Calculated properties

DFT-r2SCAN gives monoclinic KFeTe₂ (C2/m, #12) a largest atomic moment of 3.33 μB, a magnetisation of 0.00 T and a lead of parallel spins over the best other order of -360.1 meV per magnetic atom.